DFT results

We ran HSE06 on Si on C's site near the interface of nitrided SiO2 on the polar faces of 4H-SiC (5.8 Å into the 4H-SiC from interface 2, the C face, (000-1), of 4H-SiC against nitrided SiO2, at a site bonded to 4 Si) (remark: one site in one model; shallow levels aren't counted) and found that its equilibrium charge state for E_F = E_VBM of 4H-SiC is 1 e and its equilibrium defect charge with E_F aligned to the bottom of the conduction band of 4H-SiC is 0.00 e.